Calculated properties

orthorhombic GeSiTi (Cmmm, No. 65), fixed WGeSi cell by r2SCAN+SOC -> density of states within about 0.2 eV of the Fermi energy 0.753 states/eV per atom
tetragonal Ir2LaTa2 (I4/mmm, No. 139) by r2SCAN -> density of states within about 0.2 eV of the Fermi energy 0.624 states/eV per atom, intraband plasma frequency ωp (isotropic average) 4.501 eV, Drude ħω_p (ab-plane component) 4.902 eV, free-carrier plasma energy in the c direction 3.567 eV, direction-averaged ρλ 12.76 10⁻¹⁶ Ω m², resistivity–mean free path product in the basal plane 10.80 10⁻¹⁶ Ω m²